Na2In3Br2Cl3 in Cm; HSE06 (remark: doubtful: it includes the strain energy of another functional's geometry); alloy formation enthalpy from the C2/m parent compounds Na2In3Br5 and Na2In3Cl5 1.396 meV/atom
Na2InBiCl6 in R3; SevenNet-l3i5 (machine-learned potential); bulk modulus 15 GPa
LaCo2SiGe in I4mm; r2SCAN+rVV10; near-Fermi-level density of states (DOS, window half-width ≈ 0.2 eV) 0.623 states/eV per atom
BaLaN in P4/nmm; r2SCAN; density ρ 4.966 g cm⁻³; mean distance to the closest neighbouring atom 2.907 Å; unit cell dimension a 4.626 Å; c-axis length 9.071 Å; mean bond length between the N site and its 4 nearest neighbours 2.458 Å